amorphous InGaZnO4 (a-InGaZnO4), O atom (bonded to 2 In and 1 Zn; 3.64 Å from the defect) at an O vacancy holding one H (charge +1; as H on metal; the missing O was bonded to 3 In and 1 Ga; nearest metals In at 1.9 Å, In at 2.1 Å, Ga at 2.4 Å, In at 2.4 Å and Ga at 3.3 Å) by LAK on r²SCAN geometries (remark: such values missed their lab check; a learned potential made the glass; includes a lasting rearrangement of the glass) -> oxygen-17 quadrupolar coupling C_Q 4.37 MHz